First-principles data

Q: What does a learned potential, harmonic, on a structure that the potential relaxed and DFT didn't give for KBi4 (F-43m) (element: K)?
A: The lowest Γ-point optical phonon frequency from a machine-learned potential (negative if imaginary) is 26 cm^-1, the maximum phonon frequency at Γ from a machine-learned interatomic potential (no NAC) is 93 cm^-1, the minimum phonon frequency over cell-doubling q-points with a machine-learned interatomic potential (negative values denote imaginary frequencies) is 19 cm^-1, the most negative phonon frequency (MLIP, 0 if no imaginary modes) is 0 cm^-1, the maximum phonon frequency (machine-learning potential) is 97 cm^-1 and the ⟨ωph⟩ (ML potential) is 58 cm^-1.

Task: estimate the PBE result for HfSeI₂ (C2/m).
Answer: ΔEf -1.06 eV atom⁻¹

Q: What does r²SCAN give for WReB (Fmmm)?
A: The calculated density is 17.78 g cm⁻³, the cohesive energy of the solid is 7.48 eV atom⁻¹ and the density of states at the Fermi level is 0.56 per eV per atom.

Q: What does r²SCAN give for Li₅AuO₄ (C2/m)?
A: The magnetic moment per atom is 0.00 μB per atom.

Q: What does r²SCAN+rVV10 give for Cs2GeTe2S (C2/m)?
A: The calculated density is 4.34 g cm⁻³, the E_hull (compound itself excluded from the hull) is 17 meV per atom and the cohesive energy of the solid is 3.20 eV atom⁻¹.

Task: estimate the r²SCAN+rVV10 result for K₂TiS₃ (C2/c).
Answer: calculated density 2.37 g cm⁻³, E_hull (compound itself excluded from the hull) -37 meV per atom and cohesive energy of the solid 4.27 eV atom⁻¹

Task: estimate the HSE06 result for K₂GaNbS₄ (I4̄2m).
Answer: calculated minimum direct band gap 2.15 eV

Q: What does r²SCAN give for La2AgSBr5 (Pm)?
A: The calculated density is 5.48 g cm⁻³, the E_hull (compound itself excluded from the hull) is 47 meV per atom and the cohesive energy of the solid is 4.18 eV atom⁻¹.